Calculated properties

gaseous Os(OH)2 (name: dihydroxoosmium) was studied in binary-encounter-Bethe (BEB) theory on G0W0 levels//ωB97X-D3(BJ) (remark: not checked against measurements; a ground state's spin is unsure), where its Maxwellian-averaged ionization rate coefficient at an electron temperature of 2 eV equals 5.9e-16 m³/s, its Maxwellian-averaged ionization rate coefficient at an electron temperature of 3 eV equals 3.7e-15 m³/s, its Maxwellian-averaged ionization rate coefficient at an electron temperature of 5 eV equals 1.9e-14 m³/s and its Maxwellian-averaged ionization rate coefficient at an electron temperature of 10 eV equals 8.5e-14 m³/s.
gaseous SH(OiPr) (name: hydrido(isopropoxo)sulfur) was studied in binary-encounter-Bethe (BEB) theory on G0W0 levels//ωB97X-D3(BJ) (remark: not checked against measurements), where its Maxwellian-averaged ionization rate coefficient at an electron temperature of 2 eV equals 3.3e-16 m³/s, its Maxwellian-averaged ionization rate coefficient at an electron temperature of 3 eV equals 2.7e-15 m³/s, its Maxwellian-averaged ionization rate coefficient at an electron temperature of 5 eV equals 1.8e-14 m³/s and its Maxwellian-averaged ionization rate coefficient at an electron temperature of 10 eV equals 9.6e-14 m³/s.
Within binary-encounter-Bethe (BEB) theory on G0W0 levels//ωB97X-D3(BJ), gaseous ZnMe(OSiMe3) (name: methyl(trimethylsiloxo)zinc) (remark: not checked against measurements) is found to have a Maxwellian-averaged ionization rate coefficient at an electron temperature of 2 eV of 4e-16 m³/s, a Maxwellian-averaged ionization rate coefficient at an electron temperature of 3 eV of 3.6e-15 m³/s, a Maxwellian-averaged ionization rate coefficient at an electron temperature of 5 eV of 2.5e-14 m³/s and a Maxwellian-averaged ionization rate coefficient at an electron temperature of 10 eV of 1.4e-13 m³/s.
Within binary-encounter-Bethe (BEB) theory on G0W0 levels//ωB97X-D3(BJ), gaseous Ta(NtBu)Br2 (name: dibromo(tert-butylimido)tantalum) (remark: not checked against measurements) is found to have a Maxwellian-averaged ionization rate coefficient at an electron temperature of 2 eV of 8.9e-16 m³/s, a Maxwellian-averaged ionization rate coefficient at an electron temperature of 3 eV of 6.9e-15 m³/s, a Maxwellian-averaged ionization rate coefficient at an electron temperature of 5 eV of 4.3e-14 m³/s and a Maxwellian-averaged ionization rate coefficient at an electron temperature of 10 eV of 2.1e-13 m³/s.
Within binary-encounter-Bethe (BEB) theory on G0W0 levels//ωB97X-D3(BJ), gaseous AsCl3 (name: arsenic trichloride) (remark: not checked against measurements) is found to have a Maxwellian-averaged ionization rate coefficient at an electron temperature of 2 eV of 2.6e-16 m³/s, a Maxwellian-averaged ionization rate coefficient at an electron temperature of 3 eV of 2.6e-15 m³/s, a Maxwellian-averaged ionization rate coefficient at an electron temperature of 5 eV of 1.8e-14 m³/s and a Maxwellian-averaged ionization rate coefficient at an electron temperature of 10 eV of 9.9e-14 m³/s.
gaseous ScCl2(NEtMe) (name: dichloro(ethylmethylamido)scandium) was studied in binary-encounter-Bethe (BEB) theory on G0W0 levels//ωB97X-D3(BJ) (remark: not checked against measurements), where its Maxwellian-averaged ionization rate coefficient at an electron temperature of 2 eV equals 5.2e-16 m³/s, its Maxwellian-averaged ionization rate coefficient at an electron temperature of 3 eV equals 4.4e-15 m³/s, its Maxwellian-averaged ionization rate coefficient at an electron temperature of 5 eV equals 3e-14 m³/s and its Maxwellian-averaged ionization rate coefficient at an electron temperature of 10 eV equals 1.5e-13 m³/s.
gaseous Mg(SiMe3)Cl (name: chloro(trimethylsilyl)magnesium) was studied in binary-encounter-Bethe (BEB) theory on Hartree-Fock orbitals with an ωB97M-V threshold (remark: not checked against measurements), where its Maxwellian-averaged ionization rate coefficient at an electron temperature of 2 eV equals 6.5e-16 m³/s, its Maxwellian-averaged ionization rate coefficient at an electron temperature of 3 eV equals 4.7e-15 m³/s, its Maxwellian-averaged ionization rate coefficient at an electron temperature of 5 eV equals 2.8e-14 m³/s and its Maxwellian-averaged ionization rate coefficient at an electron temperature of 10 eV equals 1.4e-13 m³/s.
gaseous SePhCl (name: chloro(phenyl)selenium) was studied in binary-encounter-Bethe (BEB) theory on G0W0 levels//ωB97X-D3(BJ) (remark: not checked against measurements), where its Maxwellian-averaged ionization rate coefficient at an electron temperature of 2 eV equals 8.2e-16 m³/s, its Maxwellian-averaged ionization rate coefficient at an electron temperature of 3 eV equals 5.9e-15 m³/s, its Maxwellian-averaged ionization rate coefficient at an electron temperature of 5 eV equals 3.4e-14 m³/s and its Maxwellian-averaged ionization rate coefficient at an electron temperature of 10 eV equals 1.6e-13 m³/s.
gaseous ZnMe(dmp) (name: (3-dimethylaminopropyl)(methyl)zinc) was studied in binary-encounter-Bethe (BEB) theory on G0W0 levels//ωB97X-D3(BJ) (remark: not checked against measurements), where its Maxwellian-averaged ionization rate coefficient at an electron temperature of 2 eV equals 7e-16 m³/s, its Maxwellian-averaged ionization rate coefficient at an electron temperature of 3 eV equals 5.1e-15 m³/s, its Maxwellian-averaged ionization rate coefficient at an electron temperature of 5 eV equals 3.1e-14 m³/s and its Maxwellian-averaged ionization rate coefficient at an electron temperature of 10 eV equals 1.6e-13 m³/s.
Within binary-encounter-Bethe (BEB) theory on Hartree-Fock orbitals with an ωB97M-V threshold, gaseous Ti(NHMe)(NMe2)3 (name: tris(dimethylamido)(methylamido)titanium) (remark: not checked against measurements) is found to have a Maxwellian-averaged ionization rate coefficient at an electron temperature of 2 eV of 1.1e-15 m³/s, a Maxwellian-averaged ionization rate coefficient at an electron temperature of 3 eV of 7.3e-15 m³/s, a Maxwellian-averaged ionization rate coefficient at an electron temperature of 5 eV of 4.3e-14 m³/s and a Maxwellian-averaged ionization rate coefficient at an electron temperature of 10 eV of 2.2e-13 m³/s.
gaseous Ru(NH2)3 (name: triamidoruthenium) was studied in binary-encounter-Bethe (BEB) theory on G0W0 levels//ωB97X-D3(BJ) (remark: not checked against measurements), where its Maxwellian-averaged ionization rate coefficient at an electron temperature of 2 eV equals 1.1e-15 m³/s, its Maxwellian-averaged ionization rate coefficient at an electron temperature of 3 eV equals 6.4e-15 m³/s, its Maxwellian-averaged ionization rate coefficient at an electron temperature of 5 eV equals 3.2e-14 m³/s and its Maxwellian-averaged ionization rate coefficient at an electron temperature of 10 eV equals 1.3e-13 m³/s.
Within binary-encounter-Bethe (BEB) theory on G0W0 levels//ωB97X-D3(BJ), gaseous InCl2(NC4H8) (name: dichloro(pyrrolidino)indium) (remark: not checked against measurements) is found to have a Maxwellian-averaged ionization rate coefficient at an electron temperature of 2 eV of 5.5e-16 m³/s, a Maxwellian-averaged ionization rate coefficient at an electron temperature of 3 eV of 4.7e-15 m³/s, a Maxwellian-averaged ionization rate coefficient at an electron temperature of 5 eV of 3.1e-14 m³/s and a Maxwellian-averaged ionization rate coefficient at an electron temperature of 10 eV of 1.6e-13 m³/s.
gaseous Sb(OEt) (name: ethoxoantimony) was studied in binary-encounter-Bethe (BEB) theory on G0W0 levels//ωB97X-D3(BJ) (remark: not checked against measurements), where its Maxwellian-averaged ionization rate coefficient at an electron temperature of 2 eV equals 7.1e-16 m³/s, its Maxwellian-averaged ionization rate coefficient at an electron temperature of 3 eV equals 4.3e-15 m³/s, its Maxwellian-averaged ionization rate coefficient at an electron temperature of 5 eV equals 2.2e-14 m³/s and its Maxwellian-averaged ionization rate coefficient at an electron temperature of 10 eV equals 9.9e-14 m³/s.
gaseous OsO (name: osmium monoxide) was studied in binary-encounter-Bethe (BEB) theory on G0W0 levels//ωB97X-D3(BJ) (remark: not checked against measurements; a ground state's spin is unsure; spin-contaminated; lacks the spin-orbit correction), where its Maxwellian-averaged ionization rate coefficient at an electron temperature of 2 eV equals 5.6e-16 m³/s, its Maxwellian-averaged ionization rate coefficient at an electron temperature of 3 eV equals 3.5e-15 m³/s, its Maxwellian-averaged ionization rate coefficient at an electron temperature of 5 eV equals 1.7e-14 m³/s and its Maxwellian-averaged ionization rate coefficient at an electron temperature of 10 eV equals 7.1e-14 m³/s.
Within binary-encounter-Bethe (BEB) theory on G0W0 levels//ωB97X-D3(BJ), gaseous CH3CO (name: acetyl radical) (remark: not checked against measurements) is found to have a Maxwellian-averaged ionization rate coefficient at an electron temperature of 2 eV of 1.3e-16 m³/s, a Maxwellian-averaged ionization rate coefficient at an electron temperature of 3 eV of 9.5e-16 m³/s, a Maxwellian-averaged ionization rate coefficient at an electron temperature of 5 eV of 6.3e-15 m³/s and a Maxwellian-averaged ionization rate coefficient at an electron temperature of 10 eV of 3.6e-14 m³/s.
Within binary-encounter-Bethe (BEB) theory on G0W0 levels//ωB97X-D3(BJ), gaseous GeCl2(OMe2) (name: dichloro(dimethyl ether)germanium) (remark: not checked against measurements) is found to have a Maxwellian-averaged ionization rate coefficient at an electron temperature of 2 eV of 5.1e-16 m³/s, a Maxwellian-averaged ionization rate coefficient at an electron temperature of 3 eV of 4.2e-15 m³/s, a Maxwellian-averaged ionization rate coefficient at an electron temperature of 5 eV of 2.7e-14 m³/s and a Maxwellian-averaged ionization rate coefficient at an electron temperature of 10 eV of 1.3e-13 m³/s.
Within binary-encounter-Bethe (BEB) theory on G0W0 levels//ωB97X-D3(BJ), gaseous CF3C≡CF (name: tetrafluoropropyne) (remark: not checked against measurements) is found to have a Maxwellian-averaged ionization rate coefficient at an electron temperature of 2 eV of 5.6e-17 m³/s, a Maxwellian-averaged ionization rate coefficient at an electron temperature of 3 eV of 6.5e-16 m³/s, a Maxwellian-averaged ionization rate coefficient at an electron temperature of 5 eV of 5.9e-15 m³/s and a Maxwellian-averaged ionization rate coefficient at an electron temperature of 10 eV of 4.2e-14 m³/s.
Within binary-encounter-Bethe (BEB) theory on G0W0 levels//ωB97X-D3(BJ), gaseous SnMe3(dmp) (name: (3-dimethylaminopropyl)trimethyltin) (remark: not checked against measurements) is found to have a Maxwellian-averaged ionization rate coefficient at an electron temperature of 2 eV of 9.5e-16 m³/s, a Maxwellian-averaged ionization rate coefficient at an electron temperature of 3 eV of 7.3e-15 m³/s, a Maxwellian-averaged ionization rate coefficient at an electron temperature of 5 eV of 4.6e-14 m³/s and a Maxwellian-averaged ionization rate coefficient at an electron temperature of 10 eV of 2.3e-13 m³/s.
Within binary-encounter-Bethe (BEB) theory on G0W0 levels//ωB97X-D3(BJ), gaseous AlCl(AsH3) (name: (arsine)chloroaluminium) (remark: not checked against measurements) is found to have a Maxwellian-averaged ionization rate coefficient at an electron temperature of 2 eV of 7.2e-16 m³/s, a Maxwellian-averaged ionization rate coefficient at an electron temperature of 3 eV of 4.8e-15 m³/s, a Maxwellian-averaged ionization rate coefficient at an electron temperature of 5 eV of 2.6e-14 m³/s and a Maxwellian-averaged ionization rate coefficient at an electron temperature of 10 eV of 1.1e-13 m³/s.
Within binary-encounter-Bethe (BEB) theory on G0W0 levels//ωB97X-D3(BJ), gaseous CrCp(CO)2(NO) (name: dicarbonyl(cyclopentadienyl)(nitrosyl)chromium) (remark: not checked against measurements) is found to have a Maxwellian-averaged ionization rate coefficient at an electron temperature of 2 eV of 8.9e-16 m³/s, a Maxwellian-averaged ionization rate coefficient at an electron temperature of 3 eV of 5.7e-15 m³/s, a Maxwellian-averaged ionization rate coefficient at an electron temperature of 5 eV of 3.2e-14 m³/s and a Maxwellian-averaged ionization rate coefficient at an electron temperature of 10 eV of 1.6e-13 m³/s.
Within binary-encounter-Bethe (BEB) theory on G0W0 levels//ωB97X-D3(BJ), gaseous Mo(NtBu)Br (name: bromo(tert-butylimido)molybdenum) (remark: not checked against measurements) is found to have a Maxwellian-averaged ionization rate coefficient at an electron temperature of 2 eV of 9.4e-16 m³/s, a Maxwellian-averaged ionization rate coefficient at an electron temperature of 3 eV of 6.6e-15 m³/s, a Maxwellian-averaged ionization rate coefficient at an electron temperature of 5 eV of 3.8e-14 m³/s and a Maxwellian-averaged ionization rate coefficient at an electron temperature of 10 eV of 1.8e-13 m³/s.
gaseous CaCl (name: calcium monochloride) was studied in binary-encounter-Bethe (BEB) theory on G0W0 levels//ωB97X-D3(BJ) (remark: not checked against measurements), where its Maxwellian-averaged ionization rate coefficient at an electron temperature of 2 eV equals 2.1e-15 m³/s, its Maxwellian-averaged ionization rate coefficient at an electron temperature of 3 eV equals 8.5e-15 m³/s, its Maxwellian-averaged ionization rate coefficient at an electron temperature of 5 eV equals 3.1e-14 m³/s and its Maxwellian-averaged ionization rate coefficient at an electron temperature of 10 eV equals 9.9e-14 m³/s.
Within binary-encounter-Bethe (BEB) theory on G0W0 levels//ωB97X-D3(BJ), gaseous SbOF3 (name: trifluorooxoantimony) (remark: not checked against measurements) is found to have a Maxwellian-averaged ionization rate coefficient at an electron temperature of 2 eV of 4.2e-17 m³/s, a Maxwellian-averaged ionization rate coefficient at an electron temperature of 3 eV of 5.5e-16 m³/s, a Maxwellian-averaged ionization rate coefficient at an electron temperature of 5 eV of 5.3e-15 m³/s and a Maxwellian-averaged ionization rate coefficient at an electron temperature of 10 eV of 3.8e-14 m³/s.
gaseous MoMeF3 (name: trifluoro(methyl)molybdenum) was studied in binary-encounter-Bethe (BEB) theory on G0W0 levels//ωB97X-D3(BJ) (remark: not checked against measurements), where its Maxwellian-averaged ionization rate coefficient at an electron temperature of 2 eV equals 1.7e-16 m³/s, its Maxwellian-averaged ionization rate coefficient at an electron temperature of 3 eV equals 1.5e-15 m³/s, its Maxwellian-averaged ionization rate coefficient at an electron temperature of 5 eV equals 1.1e-14 m³/s and its Maxwellian-averaged ionization rate coefficient at an electron temperature of 10 eV equals 6.4e-14 m³/s.
Within binary-encounter-Bethe (BEB) theory on G0W0 levels//ωB97X-D3(BJ), gaseous PH2(OMe) (name: methoxyphosphine) (remark: not checked against measurements) is found to have a Maxwellian-averaged ionization rate coefficient at an electron temperature of 2 eV of 2.1e-16 m³/s, a Maxwellian-averaged ionization rate coefficient at an electron temperature of 3 eV of 1.7e-15 m³/s, a Maxwellian-averaged ionization rate coefficient at an electron temperature of 5 eV of 1.2e-14 m³/s and a Maxwellian-averaged ionization rate coefficient at an electron temperature of 10 eV of 6.1e-14 m³/s.
gaseous In(NH2) (name: amidoindium) was studied in binary-encounter-Bethe (BEB) theory on G0W0 levels//ωB97X-D3(BJ) (remark: not checked against measurements), where its Maxwellian-averaged ionization rate coefficient at an electron temperature of 2 eV equals 5.6e-16 m³/s, its Maxwellian-averaged ionization rate coefficient at an electron temperature of 3 eV equals 3.3e-15 m³/s, its Maxwellian-averaged ionization rate coefficient at an electron temperature of 5 eV equals 1.6e-14 m³/s and its Maxwellian-averaged ionization rate coefficient at an electron temperature of 10 eV equals 6.5e-14 m³/s.
Within binary-encounter-Bethe (BEB) theory on G0W0 levels//ωB97X-D3(BJ), gaseous HfO(OH)2 (name: dihydroxooxohafnium) (remark: not checked against measurements) is found to have a Maxwellian-averaged ionization rate coefficient at an electron temperature of 2 eV of 2.5e-16 m³/s, a Maxwellian-averaged ionization rate coefficient at an electron temperature of 3 eV of 2.2e-15 m³/s, a Maxwellian-averaged ionization rate coefficient at an electron temperature of 5 eV of 1.4e-14 m³/s and a Maxwellian-averaged ionization rate coefficient at an electron temperature of 10 eV of 7.2e-14 m³/s.
gaseous MnO2F (name: fluorodioxomanganese) was studied in binary-encounter-Bethe (BEB) theory on G0W0 levels//ωB97X-D3(BJ) (remark: not checked against measurements; a ground state's spin is unsure), where its Maxwellian-averaged ionization rate coefficient at an electron temperature of 2 eV equals 4.4e-17 m³/s, its Maxwellian-averaged ionization rate coefficient at an electron temperature of 3 eV equals 5.7e-16 m³/s, its Maxwellian-averaged ionization rate coefficient at an electron temperature of 5 eV equals 5.3e-15 m³/s and its Maxwellian-averaged ionization rate coefficient at an electron temperature of 10 eV equals 3.6e-14 m³/s.
Within binary-encounter-Bethe (BEB) theory on G0W0 levels//ωB97X-D3(BJ), gaseous InH3(OMe2) (name: (dimethyl ether)trihydridoindium) (remark: not checked against measurements) is found to have a Maxwellian-averaged ionization rate coefficient at an electron temperature of 2 eV of 3.8e-16 m³/s, a Maxwellian-averaged ionization rate coefficient at an electron temperature of 3 eV of 2.9e-15 m³/s, a Maxwellian-averaged ionization rate coefficient at an electron temperature of 5 eV of 1.8e-14 m³/s and a Maxwellian-averaged ionization rate coefficient at an electron temperature of 10 eV of 9.3e-14 m³/s.
Within binary-encounter-Bethe (BEB) theory on G0W0 levels//ωB97X-D3(BJ), gaseous InF2(NH2) (name: amidodifluoroindium) (remark: not checked against measurements) is found to have a Maxwellian-averaged ionization rate coefficient at an electron temperature of 2 eV of 9e-17 m³/s, a Maxwellian-averaged ionization rate coefficient at an electron temperature of 3 eV of 9.5e-16 m³/s, a Maxwellian-averaged ionization rate coefficient at an electron temperature of 5 eV of 7.6e-15 m³/s and a Maxwellian-averaged ionization rate coefficient at an electron temperature of 10 eV of 4.7e-14 m³/s.
Within binary-encounter-Bethe (BEB) theory on Hartree-Fock orbitals with an ωB97M-V threshold, gaseous FeOF (name: fluorooxoiron) (remark: not checked against measurements; its ionization threshold is unsure; a ground state's spin is unsure) is found to have a Maxwellian-averaged ionization rate coefficient at an electron temperature of 2 eV of 8.3e-17 m³/s, a Maxwellian-averaged ionization rate coefficient at an electron temperature of 3 eV of 7.7e-16 m³/s, a Maxwellian-averaged ionization rate coefficient at an electron temperature of 5 eV of 5.6e-15 m³/s and a Maxwellian-averaged ionization rate coefficient at an electron temperature of 10 eV of 3.2e-14 m³/s.
gaseous FeCp(OH) (name: (cyclopentadienyl)(hydroxo)iron) was studied in binary-encounter-Bethe (BEB) theory on G0W0 levels//ωB97X-D3(BJ) (remark: not checked against measurements), where its Maxwellian-averaged ionization rate coefficient at an electron temperature of 2 eV equals 6.2e-16 m³/s, its Maxwellian-averaged ionization rate coefficient at an electron temperature of 3 eV equals 4.2e-15 m³/s, its Maxwellian-averaged ionization rate coefficient at an electron temperature of 5 eV equals 2.4e-14 m³/s and its Maxwellian-averaged ionization rate coefficient at an electron temperature of 10 eV equals 1.2e-13 m³/s.